Computed values

SevenNet-l3i5 (machine-learned potential) gives Ag2CuPO4 [P1] a G_H of 14.96 GPa, an E_VRH of 41.67 GPa, a Voigt-Reuss-Hill Poisson ratio ν_VRH of 0.392, a longitudinal sound velocity v_l (polycrystalline) of 3.817 km s⁻¹, a shear sound speed (polycrystalline) of 1.607 km s⁻¹ and a Debye temperature derived from elastic moduli of 227.7 K. PET-OMat-S (machine-learned potential) gives Pd2Cd [C2/m] (on the lattice of Pd2In) a G_H of 36.64 GPa, an E_VRH of 99.48 GPa, a Voigt-Reuss-Hill Poisson ratio ν_VRH of 0.357, a longitudinal sound velocity v_l (polycrystalline) of 3.948 km s⁻¹, a shear sound speed (polycrystalline) of 1.860 km s⁻¹ and a Debye temperature derived from elastic moduli of 242.4 K. PET-OMat-S (machine-learned potential) predicts that TaMnPtRh [No. 119] has a G_H of 87.96 GPa, an E_VRH of 225.7 GPa, a highest Γ-point phonon frequency of the simulation cell of 210.6 1/cm, a Voigt-Reuss-Hill Poisson ratio ν_VRH of 0.283, a longitudinal sound velocity v_l (polycrystalline) of 4.437 km s⁻¹ and a shear sound speed (polycrystalline) of 2.441 km s⁻¹. PET-OMat-S (machine-learned potential) gives Mn2Rh4NiPd [No. 65] a G_H of 96.36 GPa, an E_VRH of 243.7 GPa, a Voigt-Reuss-Hill Poisson ratio ν_VRH of 0.264, a longitudinal sound velocity v_l (polycrystalline) of 5.352 km s⁻¹, a shear sound speed (polycrystalline) of 3.029 km s⁻¹ and a Debye temperature derived from elastic moduli of 420.5 K. PET-OMAD-S (machine-learned potential) predicts that Cd4HgSe2Te3 [R3m] has a G_H of 13.56 GPa, an E_VRH of 36.89 GPa, a stiffness matrix element C11 of 66.91 GPa, a stiffness matrix element C12 of 34.73 GPa, a stiffness matrix element C13 of 30.20 GPa and a stiffness matrix element C33 of 71.34 GPa. PBEsol gives V3Al [No. 63] a G_H of 59.99 GPa, an E_VRH of 161.2 GPa, a Voigt-Reuss-Hill Poisson ratio ν_VRH of 0.344, a longitudinal sound velocity v_l (polycrystalline) of 6.734 km s⁻¹, a shear sound speed (polycrystalline) of 3.288 km s⁻¹ and a Debye temperature derived from elastic moduli of 462.4 K. SevenNet-0 (machine-learned potential) gives MgZnZr2P4O16 [No. 12] a G_H of 41.65 GPa, an E_VRH of 100.7 GPa, a Voigt-Reuss-Hill Poisson ratio ν_VRH of 0.209, a longitudinal sound velocity v_l (polycrystalline) of 5.601 km s⁻¹, a shear sound speed (polycrystalline) of 3.397 km s⁻¹ and a Debye temperature derived from elastic moduli of 481.6 K. PET-OMat-S (machine-learned potential) predicts that K4BeAsP [R3m] has a G_H of 8.07 GPa, an E_VRH of 20.80 GPa, a stiffness matrix element C11 of 29.92 GPa, a stiffness matrix element C12 of 10.25 GPa, a stiffness matrix element C13 of 6.59 GPa and a stiffness matrix element C33 of 41.47 GPa. MACE-MPA-0 (machine-learned potential) predicts that CaPdPtGe2 [I-4m2] has a G_H of 21.47 GPa, an E_VRH of 59.46 GPa, a stiffness matrix element C11 of 125.7 GPa, a stiffness matrix element C12 of 43.92 GPa, a stiffness matrix element C13 of 80.21 GPa and a stiffness matrix element C33 of 125.1 GPa. EAM (force field) gives FePd3Ni4 [No. 139] a G_H of 48.20 GPa, an E_VRH of 130.6 GPa, a stiffness matrix element C11 of 184.8 GPa, a stiffness matrix element C12 of 127.8 GPa, a stiffness matrix element C13 of 135.3 GPa and a stiffness matrix element C33 of 177.4 GPa. r2SCAN gives GaInAl2N4 [No. 12] (lattice parameters set to ScInAl2N4 values) a G_H of 120.6 GPa, an E_VRH of 299.0 GPa, a Voigt-Reuss-Hill Poisson ratio ν_VRH of 0.239, a longitudinal sound velocity v_l (polycrystalline) of 7.641 km s⁻¹ and a shear sound speed (polycrystalline) of 4.472 km s⁻¹. PET-MAD-S 1.6 (machine-learned potential) predicts that Pb2MgSn3S6 [C2/m] has a G_H of 17.49 GPa, an E_VRH of 45.09 GPa, a Voigt-Reuss-Hill Poisson ratio ν_VRH of 0.289, a longitudinal sound velocity v_l (polycrystalline) of 3.283 km s⁻¹, a shear sound speed (polycrystalline) of 1.788 km s⁻¹ and a Debye temperature derived from elastic moduli of 203.2 K. PET-OMat-S (machine-learned potential) predicts that Fe3Al4 [C2/m] (remark: doubtful: it relaxed to a cell whose proportions differ from the given one's by over 8%) has a G_H of 56.49 GPa, an E_VRH of 147.1 GPa, a highest Γ-point phonon frequency of the simulation cell of 395.5 1/cm, a Voigt-Reuss-Hill Poisson ratio ν_VRH of 0.302, a longitudinal sound velocity v_l (polycrystalline) of 6.394 km s⁻¹ and a shear sound speed (polycrystalline) of 3.404 km s⁻¹. PET-OMat-S+D3(BJ) (machine-learned potential) predicts that Sr3ZnS4 [No. 123] has a G_H of 32.13 GPa, an E_VRH of 80.43 GPa, a stiffness matrix element C11 of 91.48 GPa, a stiffness matrix element C12 of 41.47 GPa, a stiffness matrix element C13 of 24.58 GPa and a stiffness matrix element C33 of 122.3 GPa. MACE-MPA-0 (machine-learned potential) gives Mg2HfIn [No. 123] a G_H of 44.74 GPa, an E_VRH of 110.1 GPa, a stiffness matrix element C11 of 109.5 GPa, a stiffness matrix element C12 of 62.64 GPa, a stiffness matrix element C13 of 44.35 GPa and a stiffness matrix element C33 of 96.52 GPa. PBEsol predicts that GdI3O9 [No. 14] has a G_H of 26.31 GPa, an E_VRH of 64.61 GPa, a largest local spin magnetic moment μ_spin of 6.879 μ_B, a Voigt-Reuss-Hill Poisson ratio ν_VRH of 0.228, a longitudinal sound velocity v_l (polycrystalline) of 3.518 km s⁻¹ and a shear sound speed (polycrystalline) of 2.089 km s⁻¹. SevenNet-l3i5 (machine-learned potential) gives KHgCl3 [No. 221] a G_H of 9.28 GPa, an E_VRH of 25.01 GPa, a stiffness matrix element C11 of 44.78 GPa, a stiffness matrix element C12 of 18.80 GPa, a stiffness matrix element C44 of 7.38 GPa and a Voigt-Reuss-Hill Poisson ratio ν_VRH of 0.348. SevenNet-l3i5 (machine-learned potential) gives CsCrAs2S7 [No. 5] (remark: not the ground state) a G_H of 6.43 GPa, an E_VRH of 16.16 GPa, a Voigt-Reuss-Hill Poisson ratio ν_VRH of 0.257, a longitudinal sound velocity v_l (polycrystalline) of 2.634 km s⁻¹, a shear sound speed (polycrystalline) of 1.505 km s⁻¹ and a Debye temperature derived from elastic moduli of 160.7 K. Stillinger-Weber (force field) predicts that Cd2Hg2SSe2Te [No. 38] has a G_H of 23.21 GPa, an E_VRH of 60.57 GPa, a Voigt-Reuss-Hill Poisson ratio ν_VRH of 0.305, a longitudinal sound velocity v_l (polycrystalline) of 3.469 km s⁻¹, a shear sound speed (polycrystalline) of 1.837 km s⁻¹ and a Debye temperature derived from elastic moduli of 200.2 K. LDA predicts that HfZrS2Se2 [No. 10] has a G_H of 31.72 GPa, an E_VRH of 77.20 GPa and a Voigt-Reuss-Hill Poisson ratio ν_VRH of 0.217. PET-OMat-S (machine-learned potential) gives MgCd3Nb4Bi4 [No. 38] a G_H of 20.63 GPa, an E_VRH of 55.99 GPa, a Voigt-Reuss-Hill Poisson ratio ν_VRH of 0.357, a longitudinal sound velocity v_l (polycrystalline) of 3.189 km s⁻¹, a shear sound speed (polycrystalline) of 1.503 km s⁻¹ and a Debye temperature derived from elastic moduli of 175.1 K. rigid-ion Morse (force field) gives CaZn7O8 [No. 156] a G_H of 29.35 GPa, an E_VRH of 82.03 GPa, a stiffness matrix element C11 of 180.2 GPa, a stiffness matrix element C12 of 127.7 GPa, a stiffness matrix element C13 of 113.4 GPa and a stiffness matrix element C33 of 145.0 GPa. PET-MAD-S 1.6 (machine-learned potential) gives Au4Cu3 [I4/mmm] (remark: doubtful: it relaxed to a cell whose proportions differ from the given one's by over 8%) a G_H of 31.26 GPa, an E_VRH of 86.55 GPa, a stiffness matrix element C11 of 164.9 GPa, a stiffness matrix element C12 of 102.5 GPa, a stiffness matrix element C13 of 115.5 GPa and a stiffness matrix element C33 of 132.2 GPa. PET-OMat-S (machine-learned potential) gives Sr3NbN3 [No. 63] a G_H of 36.64 GPa, an E_VRH of 93.16 GPa, a Voigt-Reuss-Hill Poisson ratio ν_VRH of 0.271, a longitudinal sound velocity v_l (polycrystalline) of 5.023 km s⁻¹, a shear sound speed (polycrystalline) of 2.815 km s⁻¹ and a Debye temperature derived from elastic moduli of 341.3 K. PET-OMat-S (machine-learned potential) gives Sr4GeTeSe4 [No. 87] a G_H of 24.99 GPa, an E_VRH of 62.23 GPa, a stiffness matrix element C11 of 82.75 GPa, a stiffness matrix element C12 of 22.64 GPa, a stiffness matrix element C13 of 14.69 GPa and a stiffness matrix element C33 of 97.02 GPa. MACE-MPA-0 (machine-learned potential) gives Ag8Si [No. 139] a G_H of 21.55 GPa, an E_VRH of 59.45 GPa, a stiffness matrix element C11 of 119.0 GPa, a stiffness matrix element C12 of 50.07 GPa, a stiffness matrix element C13 of 75.81 GPa and a stiffness matrix element C33 of 96.89 GPa. PET-OMat-S (machine-learned potential) predicts that MgNiGa [No. 107] has a G_H of 39.99 GPa, an E_VRH of 102.9 GPa, a stiffness matrix element C11 of 114.3 GPa, a stiffness matrix element C12 of 82.46 GPa, a stiffness matrix element C13 of 60.32 GPa and a stiffness matrix element C33 of 97.67 GPa. MACE-MPA-0 (machine-learned potential) gives TiTaNb [No. 156] a G_H of 29.91 GPa, an E_VRH of 84.02 GPa, a stiffness matrix element C11 of 189.1 GPa, a stiffness matrix element C12 of 133.6 GPa, a stiffness matrix element C13 of 120.8 GPa and a stiffness matrix element C33 of 191.2 GPa. SevenNet-0 (machine-learned potential) gives CaScSeS [No. 160] a G_H of 31.75 GPa, an E_VRH of 82.16 GPa, a stiffness matrix element C11 of 108.3 GPa, a stiffness matrix element C12 of 44.25 GPa, a stiffness matrix element C13 of 48.79 GPa and a stiffness matrix element C33 of 97.30 GPa. rev-vdW-DF2 gives SiTe [No. 36] (P21 before optimization) a G_H of 18.77 GPa, an E_VRH of 46.06 GPa, a total-energy difference E − E_Cmc21 of -0.120 meV/atom and a Voigt-Reuss-Hill Poisson ratio ν_VRH of 0.227. EAM (force field) gives Ta8Ni3Pt [No. 87] a G_H of 51.83 GPa, an E_VRH of 141.0 GPa, a highest Γ-point phonon frequency of the simulation cell of 285.1 1/cm, a ΔE vs. P422 order of 3.552 meV/atom, a Voigt-Reuss-Hill Poisson ratio ν_VRH of 0.360 and a longitudinal sound velocity v_l (polycrystalline) of 3.880 km s⁻¹. SevenNet-0 (machine-learned potential) gives ZrNi2Cu [I4/mmm] a G_H of 30.28 GPa, an E_VRH of 85.32 GPa, a stiffness matrix element C11 of 180.3 GPa, a stiffness matrix element C12 of 147.4 GPa, a stiffness matrix element C13 of 135.5 GPa and a stiffness matrix element C33 of 210.1 GPa.